Formula  Space group  System  Theory  Remark  Result
Ca3PClBr2  P4/mmm  -  WC  -  elastic constant C44 18.70 GPa; VRH Poisson's ratio 0.234; speed of sound (longitudinal, polycrystalline) 5.026 km/s; speed of sound (shear waves, polycrystal) 2.962 km/s; θD from the mean sound velocity 325.0 K
Ga6Mn5  Immm, #71  (0 0 1) slab, t_film = 5.9 Å  DFT-r2SCAN  -  magnetic moment 1.70 μB per atom
PuRbCsO2Br4  Cm, #8  -  DFT-r2SCAN  -  largest local magnetic moment (spin contribution) 2.315 Bohr magnetons
ZnLa2Si  P2_1/m, #11  (0 1 0) slab, t_film = 8.2 Å  vdW-DF3-opt1  -  work function φ 2.86 eV
FeCoPt  I4mm  (110) surface, 3.8 Å film  PBEsol+DMFT  -  calculated VBM–CBM gap 0.00 eV
NbTa4C5  I4/m, #87  (0 0 1) slab, t_film = 4.4 Å  DFT-PBEsol  doubtful  electronic density of states near the Fermi level (within about 0.2 eV) 0.319 states/eV per atom
AlGaNP  Pmc2_1, #26  (1 1 0) slab, t_film = 9.1 Å  DFT-r2SCAN  -  ionization energy 5.49 eV
Al5Ni2CoRu2  P4/mmm, #123  -  DFT-r2SCAN  -  electronic density of states near the Fermi level (within about 0.4 eV) 0.427 states/eV per atom; DOS spin polarization near EF 6.71 %; largest local magnetic moment (spin contribution) 0.719 Bohr magnetons
Sc3Zr  P-6m2  -  DFT-r2SCAN  -  cell volume per atom 24.5 Å³/atom
BiCaO3  P2_1/c, #14  -  DFT-HSE06  -  cell volume per atom 14.3 Å³/atom
RhAg2Br6  P-31m, #162  neutral interstitial O, 27-atom simulation cell, with respect to the elemental phases  HSE06+D3(BJ)  doubtful: it includes the strain energy of another functional's geometry  E_form 0.85 eV
CoGe2  C2/m  (100) surface, 14.4 Å film  HISS  -  electronic density of states near the Fermi level (within about 0.2 eV) 0.303 states/eV per atom
CrMo2VN4  P3m1, #156  Ta on the vanadium site, 1-in-4 replacement  DFT-r2SCAN  -  electronic density of states near the Fermi level (within about 0.4 eV) 0.397 states/eV per atom; DOS spin polarization near EF 9.20 %; net spin magnetic moment per cell 6.556 Bohr magnetons; largest local magnetic moment (spin contribution) 2.260 Bohr magnetons
chalcopyrite copper aluminium diselenide  -  Ti on the Cu site, 1-in-10 replacement  DFT-r2SCAN  -  lattice constant a 5.633 Å; cell length c 11.07 Å; average of the 4 shortest interatomic distances from the doping site 2.577 Å; relative change in volume per atom 1.633 %
HgCsBrICl  P2_1/m, #11  -  DFT-PBEsol  -  electron effective mass 0.57 mₑ
HfScSb  P4/nmm, #129  W on the Sc site, 1-in-8 replacement  r2SCAN+SOC  -  electronic density of states near the Fermi level (within about 0.4 eV) 0.729 states/eV per atom
Sn2Ge2TeSe3  Cm  -  DFT-r2SCAN  -  cell volume per atom 27.0 Å³/atom
PdRu5Zr6  Immm, #71  (0 0 1) slab, t_film = 6.9 Å  r2SCAN+rVV10  -  work function φ 4.33 eV
Ti2TaSr3O9  P-3m1, #164  neutral Ta antisite on the Sr site (site 1 of 2), calculated in a cell of 45 atoms  r2SCAN+SOC  -  electronic density of states near the Fermi level (within about 0.4 eV) 0.223 states/eV per atom
2H delafossite cuprous aluminate  -  Ru on the Al site, dopant: Ru, 5.56%  DFT-HSE06  doubtful  calculated largest spacing between adjacent energy levels near the Fermi level 2.292 eV
MgBeZn2Te4  P3m1  (11-20) surface, 10.6 Å film  DFT-HSE06  -  E_vac − E_CBM 2.88 eV
TiSi3O8  Pmmm  neutral Si vacancy (site 1 of 3), 36-atom cell, from the pure elements  MACE-MPA-0 (machine-learned potential)  -  E_form 13.20 eV
Al2GaIn3N3AsP2  P1, #1  -  DFT-PBEsol  -  E_f -0.19 eV/atom
L12 Pt3Mg  -  -  HSEsol  -  electronic density of states near the Fermi level (within about 0.4 eV) 0.626 states/eV per atom